DFT results

In6Al12CN17 (Cm, no. 8) was studied in HSE06 hybrid DFT, where its maximum spin magnetic moment on a single atom equals 0.352 Bohr magnetons. Tl2CdSnTe4 (I-42m, no. 121) was studied in PBE0@PBE, where its calculated band gap equals 1.54 eV. Within DFT-LDA, neutral V(N) in AlBN2 (P-4m2, no. 115) (under -1.2% of biaxial strain in the (001) plane, 64-atom cell, from the pure elements) is found to have a ΔEf of 4.72 eV. Within MACE-MPA-0 (machine-learned potential), CoNiB(110) surface (Fmmm, no. 69) (7.2 Å film) is found to have a specific surface energy of 2.86 J m-2. N(O) in rutile-type RuO2 (1 in 16) was studied in DFT (PBEsol), where its density of states N(E) averaged over approximately EF ± 0.4 eV equals 0.670 states/eV per atom. omega-Ti(11-20) surface (9.1 Å film) was studied in DFT (PBE), where its average nearest-neighbour interatomic distance equals 2.668 Å, its film thickness (nucleus to nucleus) equals 6.775 Å and its separation of the closest pair of atoms equals 2.588 Å. Within DFT (PBEsol), CaCo2As2(101) surface (I4/mmm, no. 139) (11.0 Å film) is found to have an average nearest-neighbour interatomic distance of 2.388 Å, a film thickness (nucleus to nucleus) of 10.20 Å and a separation of the closest pair of atoms of 2.197 Å. Within DFT (PBEsol), CoFe (Cmmm, no. 65) is found to have a cell parameter a of 2.782 Å, a unit cell dimension b of 3.989 Å, a c of 3.944 Å, a D_calc of 8.710 g cm⁻³, an average nearest-neighbour interatomic distance of 2.413 Å and a separation of the closest pair of atoms of 2.413 Å. Measurements on CoFe (phase not stated) find a density of 8.3 g/cm³ (Permendur, nominal 50% Co). Within DFT (PBEsol), Ti4CoAlN2 (P-6m2, no. 187) is found to have a lowest zone-center optical phonon frequency (negative if imaginary) of 80.46 cm-1. The (110) surface of Fe3Al (Fm-3m) (6.1 Å film) was studied in DFT-LDA, where its net spin moment equals 1.66 μB/atom. HfZrO4(100) surface (C2/m, no. 12) (5.9 Å film) was studied in MACE-MPA-0 (machine-learned potential) (remark: doubtful: the cells may differ in a second way, such as a distortion that only some of them made, so their differences needn't come from the stated change), where its specific surface energy equals 0.70 J m-2. Within r2SCAN meta-GGA, PbSn4Se5(100) surface (I4/mmm, no. 139) (8.5 Å film) is found to have an average nearest-neighbour interatomic distance of 2.785 Å, a film thickness (nucleus to nucleus) of 6.817 Å and a separation of the closest pair of atoms of 2.769 Å. A neutral Mg-on-Zn antisite in MgZnO2 (R-3m) (64-atom cell) was studied in DFT (PBEsol), where its average outward movement of the atoms coordinating the defect site equals -0.019 Å and its max. displacement of host atoms equals 0.020 Å. A nanosheet of HfSSe was studied in DFT-LDA, where its conduction band minimum below the vacuum level equals 5.25 eV. Si3C (C2/m, no. 12) was studied in rSCAN, where its density of states N(E) averaged over approximately EF ± 0.4 eV equals 0.102 states/eV per atom. Sn2SiHfO8 (Pmmm, no. 47) was studied in DFT (PBEsol), where its cell volume per atom equals 11.3 Å^3/atom. Within HSEsol, W3MoS5Te2Se (Pm, no. 6) is found to have a calculated band gap of 1.37 eV. A nanosheet of NiPO3 (C2/m, no. 12) (1 layer) was studied in HSEsol (remark: not the ground state), where its maximum spin magnetic moment on a single atom equals 1.713 Bohr magnetons. Ga5P2As2Sb(100) surface (Imm2, no. 44) (8.0 Å film) was studied in DFT (PBEsol), where its VBM depth below vacuum equals 4.68 eV. A nanosheet of CdCl2 was studied in r2SCAN meta-GGA, where its VBM depth below vacuum equals 8.38 eV. A nanosheet of InGaSe2 (R3m, no. 160) (1 layer) was studied in revPBE+D3(BJ), where its formation enthalpy equals -0.39 eV per atom. Within revTPSS, As(Ge) in zinc blende SiGe (12.5% As) is found to have a calculated E_LUMO − E_HOMO of 0.000 eV. Within PET-MAD-S 1.6+D3(BJ) (machine-learned potential), TiS3 (P21/m) is found to have a K0 of 41 GPa. Within DFT (PBEsol), the (001) surface of PdNiGeSi (P21) (16.7 Å film) is found to have a work function of 4.60 eV.